Calculated properties

formula  space group  system  lab value  functional  remark  result
Na3InO2  Pmmm, No. 47  Zn_In center, 1-in-4 replacement  -  DFT-LDA  -  DOS within ~0.4 eV of E_F 0.184 states/eV per atom
HfN  P6_3/mmc, No. 194  neutral V_Hf center, Hf-rich limit, 36-atom supercell  -  DFT (PBE)  doubtful: it includes the strain energy of another functional's geometry  E_f 3.47 eV
Pt  Fm-3m  Cu substituting for Pt, 1 in 27  -  DFT (PBE)  -  substitution energy E_sub -0.45 eV
ReThB4 (010)  Cmmm, No. 65  4.8-Å-thick slab  -  r2SCAN meta-GGA  -  surface energy per unit area 2.50 J m⁻²
TiWAsP  Imm2  -  -  PET-OMAD-S (machine-learned potential)  -  lowest zone-center optical phonon frequency (negative if imaginary) 150.7 cm⁻¹
ZrHfCN  R3m, No. 160  neutral N_i center, pure-element reservoirs, 28-atom supercell  -  MACE-MPA-0 (machine-learned potential)  -  E_f 2.13 eV
SnSb2S2Te2  -  neutral V_Sb center (next to 3 S and 3 Te) in a sheet, supercell of 28 atoms at an in-plane biaxial strain of -0.5%  -  optB86b-vdW  doubtful  E_vac − E_F 5.26 eV
face-centered cubic Sn  -  neutral H_i center, pure-element reservoirs, 27-atom supercell  -  DFT (PBE)  doubtful  E_f 0.77 eV
NbC  P63/mmc  -  NbC (B1 (rock salt), Fm-3m): density = 7.78 g/cm³  DFT (PBE)  -  unit cell dimension a 3.113 angstrom; cell parameter along the c axis 5.355 angstrom; mass density 7.751 g cm⁻³; mean NN distance 2.241 angstrom; average distance between C and its 6 nearest neighbours 2.241 angstrom
La2Au6SnSiAl2  C2/m  -  -  PET-OMAD-S (machine-learned potential)  -  G_H 33.81 GPa; Hill Young's modulus E_H 91.43 GPa; highest Γ-point phonon frequency of the simulation cell 335.9 cm⁻¹; Poisson's ratio (Hill) 0.352; longitudinal sound speed in the polycrystalline material 3.583 km s⁻¹; transverse wave speed c_T in a polycrystalline solid 1.713 km s⁻¹
ordered In0.8Ga0.2Sb (100)  Imm2, No. 44  4.6-Å-thick slab  -  r2SCAN meta-GGA  -  ionization potential (IP) 4.98 eV
ZrNi4Zn  F-43m  neutral Ni vacancy, 24-atom cell  -  DFT-LDA  -  DOS within ~0.4 eV of E_F 0.688 states/eV per atom
BiIn (100)  P4/nmm, No. 129  9.7-Å-thick slab  -  DFT (PBEsol)  -  theoretical band gap E_g 0.00 eV
HfNI  R-3m  sheet, 1 layer  -  PBE+D3(BJ)  -  cleaving energy 0.36 J m⁻²
PdPtGeSi  P2_1/m, No. 11  Sb_Ge center, 1-in-8 replacement  -  r2SCAN+rVV10  -  DOS within ~0.4 eV of E_F 0.268 states/eV per atom
In3P2Sb  P3m1  (11-20) surface, 8.7 Å film  -  DFT (PBE)  -  mean NN distance 2.609 angstrom; z_max − z_min of the slab's atomic positions 7.800 angstrom; minimum atomic pair distance r_min 2.542 angstrom
PtPdNi2Si2Ge2  Pm  -  -  DFT (PBEsol)  -  ΔH_f -0.52 eV per atom
B1 NaCl (110)  -  10.1-Å-thick slab  NaCl (Fm-3m): ionisation energy = 8.54 eV (photoelectric threshold)  DFT (PBE)  -  ionization potential (IP) 6.23 eV
Bi2Te2S  R-3m  sheet, 2 layers  -  DFT-LDA  -  hole conductivity effective mass (directional harmonic mean) 0.292 m_e
SnSSe  C2/m, No. 12  freestanding sheet, 1L  -  MACE-MPA-0+D3(BJ) (machine-learned potential)  -  ΔH_f -0.39 eV per atom
ordered Ge1.5Si1.5N4  Pm, No. 6  Ga_Si center (site 2 of 3), 1-in-6 replacement  -  DFT (PBEsol)  -  substitution energy E_sub 3.38 eV
Al2GaIn3N6  P3m1, No. 156  As_N center (site 4 of 6), 1-in-18 replacement  -  PBE+D3(BJ)  -  theoretical E_gap (HOMO-LUMO) 0.000 eV
ordered GeSe0.5S0.5  -  freestanding sheet  -  DFT-LDA  -  mean NN distance 2.427 angstrom; height difference Δz between the highest and lowest atoms 2.662 angstrom; unit cell dimension a 5.513 angstrom; b 5.524 angstrom; average distance between Se and its 5 nearest neighbours 2.717 angstrom; average distance between S and its 5 nearest neighbours 2.684 angstrom
ilmenite-type MgGeO3  R-3  neutral Mg vacancy, 40-atom cell, from the pure elements  -  WC  doubtful: it includes the strain energy of another functional's geometry  E_f 9.27 eV